First-principles data

Compound & Space group & Case & Method & Result \\
\hline
monoclinic Al$_8$MoW$_2$ & C2/m & Cd at the Al position (next to 7 Al and 5 W), 1 in 24 & r²SCAN & energy of substitution 1.98 eV \\
orthorhombic GaAu (110) & Pnma & 9.3 Å film & r²SCAN & surface energy per unit area 0.85 J m-2 \\